Simulation summary

With ωB97M-V//ωB97X-D3(BJ), we obtain for gaseous SiH2(vinyl) (name: dihydrido(vinyl)silicon) a Si 3p character of the added electron's orbital in the geometry-optimised anion of 67 %, a Si 3s character of the added electron's orbital in the geometry-optimised anion of 17 %, a C 2p character of the added electron's orbital in the geometry-optimised anion of 10 %, a H 1s character of the added electron's orbital in the geometry-optimised anion of 5 % and a r_rms of the extra electron's orbital in the relaxed anion of 1.9 Å.
With ωB97M-V//ωB97X-D3(BJ), we obtain for gaseous SiF2(SMe) (name: difluoro(methanethiolato)silicon) a Si 3p character of the added electron's orbital in the geometry-optimised anion of 36 %, a Si 3s character of the added electron's orbital in the geometry-optimised anion of 29 %, a S 3p character of the added electron's orbital in the geometry-optimised anion of 18 %, a F 2p character of the added electron's orbital in the geometry-optimised anion of 10 % and a r_rms of the extra electron's orbital in the relaxed anion of 1.9 Å.
Calculations on gaseous SiMe2Cl2 (name: dichlorodimethylsilane) with ωB97M-V//ωB97X-D3(BJ) (remark: the ion is at best metastable) yield a Si 3p character of the added electron's orbital in the geometry-optimised anion of 40 %, a Cl 3p character of the added electron's orbital in the geometry-optimised anion of 26 %, a Si 3s character of the added electron's orbital in the geometry-optimised anion of 20 %, a contribution from outside the free atoms' occupied shells to the extra electron's orbital in the optimised anion of 4 % and a r_rms of the extra electron's orbital in the relaxed anion of 2.1 Å.
Calculations on gaseous Si(OH)(OEt)2 (name: diethoxo(hydroxo)silicon) with ωB97M-V//ωB97X-D3(BJ) yield a Si 3p character of the added electron's orbital in the geometry-optimised anion of 40 %, a Si 3s character of the added electron's orbital in the geometry-optimised anion of 32 %, an O 2p character of the added electron's orbital in the geometry-optimised anion of 15 %, a H 1s character of the added electron's orbital in the geometry-optimised anion of 4 % and a r_rms of the extra electron's orbital in the relaxed anion of 1.8 Å.
Calculations on gaseous Si(O)MeF (name: fluoro(methyl)oxosilicon) with ωB97M-V//ωB97X-D3(BJ) yield a Si 3p character of the added electron's orbital in the geometry-optimised anion of 32 %, a Si 3s character of the added electron's orbital in the geometry-optimised anion of 21 %, an O 2p character of the added electron's orbital in the geometry-optimised anion of 18 %, a C 2p character of the added electron's orbital in the geometry-optimised anion of 5 %, a F 2p character of the added electron's orbital in the geometry-optimised anion of 4 % and a contribution from outside the free atoms' occupied shells to the extra electron's orbital in the optimised anion of 13 %.
Calculations on gaseous SiMeBr2 (name: dibromo(methyl)silicon) with ωB97M-V//ωB97X-D3(BJ) yield a Si 3p character of the added electron's orbital in the geometry-optimised anion of 38 %, a Si 3s character of the added electron's orbital in the geometry-optimised anion of 25 %, a Br 4p character of the added electron's orbital in the geometry-optimised anion of 23 %, a C 2p character of the added electron's orbital in the geometry-optimised anion of 6 % and a r_rms of the extra electron's orbital in the relaxed anion of 2.0 Å.
With ωB97M-V//ωB97X-D3(BJ), we obtain for gaseous Si(O)HBr (name: bromohydridooxosilicon) a Si 3p character of the added electron's orbital in the geometry-optimised anion of 35 %, an O 2p character of the added electron's orbital in the geometry-optimised anion of 20 %, a Si 3s character of the added electron's orbital in the geometry-optimised anion of 19 %, a Br 4p character of the added electron's orbital in the geometry-optimised anion of 10 %, a H 1s character of the added electron's orbital in the geometry-optimised anion of 8 % and a contribution from outside the free atoms' occupied shells to the extra electron's orbital in the optimised anion of 7 %.
Calculations on gaseous Si(nBu)F3 (name: butyltrifluorosilane) with ωB97M-V//ωB97X-D3(BJ) (remark: the ion is at best metastable) yield a Si 3p character of the added electron's orbital in the geometry-optimised anion of 40 %, a Si 3s character of the added electron's orbital in the geometry-optimised anion of 24 %, a F 2p character of the added electron's orbital in the geometry-optimised anion of 17 %, a contribution from outside the free atoms' occupied shells to the extra electron's orbital in the optimised anion of 10 % and a r_rms of the extra electron's orbital in the relaxed anion of 1.9 Å.
With ωB97M-V//ωB97X-D3(BJ), we obtain for gaseous Si(OMe)(OEt) (name: ethoxo(methoxo)silicon) (remark: more diffuse functions might bind the anion more; the ion is at best metastable) a Si 3p character of the added electron's orbital in the geometry-optimised anion of 79 %, an O 2p character of the added electron's orbital in the geometry-optimised anion of 8 %, a contribution from outside the free atoms' occupied shells to the extra electron's orbital in the optimised anion of 10 % and a r_rms of the extra electron's orbital in the relaxed anion of 2.6 Å.
With ωB97M-V//ωB97X-D3(BJ), we obtain for gaseous SiCl(OMe) (name: chloro(methoxo)silicon) a Si 3p character of the added electron's orbital in the geometry-optimised anion of 86 %, a Cl 3p character of the added electron's orbital in the geometry-optimised anion of 5 % and a r_rms of the extra electron's orbital in the relaxed anion of 2.1 Å.
With ωB97M-V//ωB97X-D3(BJ), we obtain for gaseous SiH2(SMe) (name: dihydrido(methanethiolato)silicon) a Si 3p character of the added electron's orbital in the geometry-optimised anion of 68 %, a Si 3s character of the added electron's orbital in the geometry-optimised anion of 19 %, a H 1s character of the added electron's orbital in the geometry-optimised anion of 6 % and a r_rms of the extra electron's orbital in the relaxed anion of 1.8 Å.
With ωB97M-V//ωB97X-D3(BJ), we obtain for gaseous SiH2(NMe2) (name: (dimethylamido)dihydridosilicon) a Si 3p character of the added electron's orbital in the geometry-optimised anion of 68 %, a Si 3s character of the added electron's orbital in the geometry-optimised anion of 19 %, a H 1s character of the added electron's orbital in the geometry-optimised anion of 8 % and a r_rms of the extra electron's orbital in the relaxed anion of 1.8 Å.
Calculations on gaseous SiCl2(NEtMe) (name: dichloro(ethylmethylamido)silicon) with ωB97M-V//ωB97X-D3(BJ) yield a Si 3p character of the added electron's orbital in the geometry-optimised anion of 37 %, a Si 3s character of the added electron's orbital in the geometry-optimised anion of 30 %, a Cl 3p character of the added electron's orbital in the geometry-optimised anion of 23 % and a r_rms of the extra electron's orbital in the relaxed anion of 1.9 Å.
Calculations on gaseous Si(NSi2H6) (name: (disilylamido)silicon) with ωB97M-V//ωB97X-D3(BJ) yield a Si 3p character of the added electron's orbital in the geometry-optimised anion of 92 %, a N 2p character of the added electron's orbital in the geometry-optimised anion of 6 % and a r_rms of the extra electron's orbital in the relaxed anion of 2.1 Å.
With ωB97M-V//ωB97X-D3(BJ), we obtain for gaseous SiF(OSiH3) (name: fluoro(siloxo)silicon) a Si 3p character of the added electron's orbital in the geometry-optimised anion of 86 %, an O 2p character of the added electron's orbital in the geometry-optimised anion of 5 %, a F 2p character of the added electron's orbital in the geometry-optimised anion of 4 %, a contribution from outside the free atoms' occupied shells to the extra electron's orbital in the optimised anion of 5 % and a r_rms of the extra electron's orbital in the relaxed anion of 2.2 Å.
With ωB97M-V//ωB97X-D3(BJ), we obtain for gaseous SiHCl (name: chlorosilylene) a Si 3p character of the added electron's orbital in the geometry-optimised anion of 92 %, a Cl 3p character of the added electron's orbital in the geometry-optimised anion of 7 % and a r_rms of the extra electron's orbital in the relaxed anion of 2.0 Å.
With ωB97M-V//ωB97X-D3(BJ), we obtain for gaseous SiH2Cl (name: chlorosilyl radical) a Si 3p character of the added electron's orbital in the geometry-optimised anion of 58 %, a Si 3s character of the added electron's orbital in the geometry-optimised anion of 21 %, a Cl 3p character of the added electron's orbital in the geometry-optimised anion of 10 %, a H 1s character of the added electron's orbital in the geometry-optimised anion of 8 % and a r_rms of the extra electron's orbital in the relaxed anion of 1.8 Å.
Calculations on gaseous SiEt(NMe2) (name: (dimethylamido)(ethyl)silicon) with ωB97M-V//ωB97X-D3(BJ) (remark: more diffuse functions might bind the anion more; the ion is at best metastable) yield a Si 3p character of the added electron's orbital in the geometry-optimised anion of 81 %, a N 2p character of the added electron's orbital in the geometry-optimised anion of 6 %, a contribution from outside the free atoms' occupied shells to the extra electron's orbital in the optimised anion of 7 % and a r_rms of the extra electron's orbital in the relaxed anion of 2.5 Å.
With ωB97M-V//ωB97X-D3(BJ), we obtain for gaseous SiCl(OMe)2 (name: chlorodimethoxosilicon) a Si 3p character of the added electron's orbital in the geometry-optimised anion of 34 %, a Si 3s character of the added electron's orbital in the geometry-optimised anion of 31 %, a Cl 3p character of the added electron's orbital in the geometry-optimised anion of 14 %, an O 2p character of the added electron's orbital in the geometry-optimised anion of 12 % and a r_rms of the extra electron's orbital in the relaxed anion of 1.9 Å.
Calculations on gaseous SiEt2Cl2 (name: dichlorodiethylsilane) with ωB97M-V//ωB97X-D3(BJ) (remark: the ion is at best metastable) yield a Si 3p character of the added electron's orbital in the geometry-optimised anion of 41 %, a Cl 3p character of the added electron's orbital in the geometry-optimised anion of 26 %, a Si 3s character of the added electron's orbital in the geometry-optimised anion of 20 %, a contribution from outside the free atoms' occupied shells to the extra electron's orbital in the optimised anion of 4 % and a r_rms of the extra electron's orbital in the relaxed anion of 2.1 Å.
With ωB97M-V//ωB97X-D3(BJ), we obtain for gaseous Si2H3 (name: disilenyl radical) a Si 3p character of the added electron's orbital in the geometry-optimised anion of 98 % and a r_rms of the extra electron's orbital in the relaxed anion of 2.0 Å.
Calculations on gaseous Si(O)Me2 (name: dimethyloxosilicon) with ωB97M-V//ωB97X-D3(BJ) yield a Si 3p character of the added electron's orbital in the geometry-optimised anion of 39 %, an O 2p character of the added electron's orbital in the geometry-optimised anion of 18 %, a Si 3s character of the added electron's orbital in the geometry-optimised anion of 14 %, a H 1s character of the added electron's orbital in the geometry-optimised anion of 7 %, a C 2p character of the added electron's orbital in the geometry-optimised anion of 4 % and a contribution from outside the free atoms' occupied shells to the extra electron's orbital in the optimised anion of 15 %.
With ωB97M-V//ωB97X-D3(BJ), we obtain for gaseous Si(NMe2)2(OH) (name: bis(dimethylamido)(hydroxo)silicon) a Si 3p character of the added electron's orbital in the geometry-optimised anion of 40 %, a Si 3s character of the added electron's orbital in the geometry-optimised anion of 22 %, a N 2p character of the added electron's orbital in the geometry-optimised anion of 21 %, a H 1s character of the added electron's orbital in the geometry-optimised anion of 7 % and a r_rms of the extra electron's orbital in the relaxed anion of 2.0 Å.
With ωB97M-V//ωB97X-D3(BJ), we obtain for gaseous SiH2Ph (name: dihydrido(phenyl)silicon) a Si 3p character of the added electron's orbital in the geometry-optimised anion of 66 %, a Si 3s character of the added electron's orbital in the geometry-optimised anion of 17 %, a C 2p character of the added electron's orbital in the geometry-optimised anion of 11 %, a H 1s character of the added electron's orbital in the geometry-optimised anion of 5 % and a r_rms of the extra electron's orbital in the relaxed anion of 2.0 Å.